First-principles data

Pd8Si2P (C2/m), (110) surface, 3.9 Å film / HSEsol (remark: doubtful: it includes the strain energy of another functional's geometry) / surface energy γ: 1.7 J m⁻²
tetragonal Ag7Cu3 (P4mm), (110) surface, 6.0 Å film / DFT-LDA (remark: doubtful: it includes the strain energy of another functional's geometry) / surface energy γ: 1.4 J m⁻²
hexagonal Al3Cu2PtZr3 (P-62m), (10-10) surface, 22.7 Å film / HSE06 hybrid DFT (remark: doubtful: it includes the strain energy of another functional's geometry) / surface energy γ: 2.2 J m⁻²
tetragonal CoCu2Pt (P4mm), (110) surface, 7.5 Å film / HSE06 hybrid DFT (remark: doubtful: it includes the strain energy of another functional's geometry) / surface energy γ: 1.6 J m⁻²
monoclinic HgK2Te2 (C2/m), (010) surface, 14.1 Å film / MACE-MPA-0+D3(BJ) (machine-learned potential) / surface energy γ: 0.2 J m⁻²
rhombohedral ordered Hg0.4Zn0.6Te (R3m), (11-20) surface, 8.8 Å film / HSE06 hybrid DFT / surface energy γ: 0.2 J m⁻²
PtGaSi (P4/nmm), (100) surface, 10.3 Å film / PET-OMat-S (machine-learned potential) / surface energy γ: 0.9 J m⁻²
hexagonal NiSiTi (P-62m), (10-10) surface, 5.2 Å film / SevenNet-0 (machine-learned potential) / surface energy γ: 2.4 J m⁻²
orthorhombic CMoW (Pca2_1), (100) surface, 6.0 Å film / BLYP (remark: doubtful: it includes the strain energy of another functional's geometry) / surface energy γ: 2.4 J m⁻²
cubic AlMnNiRh (F-43m), (110) surface, 4.1 Å film / r2SCAN meta-GGA (remark: doubtful: it includes the strain energy of another functional's geometry) / surface energy γ: 1.9 J m⁻²
orthorhombic Ag3Au3Mg2 (Immm), (100) surface, 9.6 Å film / DFT (PBEsol) / surface energy γ: 0.9 J m⁻²
orthorhombic Au2CsK2 (Cmc2_1), (100) surface, 5.1 Å film / DFT (PBEsol) / surface energy γ: 0.2 J m⁻²
tetragonal Hf2Ir2La (I4/mmm), (100) surface, 6.7 Å film / r²SCAN+SOC / surface energy γ: 1.8 J m⁻²
orthorhombic CaFHO (Pmn2_1), (100) surface, 5.3 Å film / r2SCAN meta-GGA / surface energy γ: 0.9 J m⁻²
orthorhombic ordered Cd0.2Hg0.8S0.4Se0.6 (Imm2), (100) surface, 8.5 Å film / r²SCAN+D3(BJ)+SOC (remark: doubtful: it includes the strain energy of another functional's geometry) / surface energy γ: 0.3 J m⁻²
monoclinic Pd5Sn (C2/m), (010) surface, 8.0 Å film / rev-vdW-DF2 (remark: doubtful: it includes the strain energy of another functional's geometry) / surface energy γ: 1.6 J m⁻²
orthorhombic Si6TaVW (Fmm2), (010) surface, 11.9 Å film / DFT (PBEsol) / surface energy γ: 2.4 J m⁻²
monoclinic Ag2CdS3SiTe (Cm), (010) surface, 11.8 Å film / DFT (PBEsol) / surface energy γ: 0.4 J m⁻²
Pd2B (Pnnm), (001) surface, 6.2 Å film / r2SCAN meta-GGA / surface energy γ: 2.0 J m⁻²
TaCoNiSi3 (R3m), (11-20) surface, 5.8 Å film / SOGGA (remark: doubtful: it includes the strain energy of another functional's geometry) / surface energy γ: 2.3 J m⁻²
monoclinic FeIr4Rh3 (C2/m), (010) surface, 5.4 Å film / DFT (PBEsol) / surface energy γ: 3.2 J m⁻²
monoclinic Au8Pd3 (C2/m), (100) surface, 8.6 Å film / PET-MAD-S 1.6 (machine-learned potential) / surface energy γ: 1.3 J m⁻²
CsNa2Bi (Fm-3m), (110) surface, 8.6 Å film / SevenNet-l3i5 (machine-learned potential) / surface energy γ: 0.1 J m⁻²
tetragonal Ge2NiTi (P4/nmm), (100) surface, 3.7 Å film / HSE03 (remark: doubtful: it includes the strain energy of another functional's geometry) / surface energy γ: 1.2 J m⁻²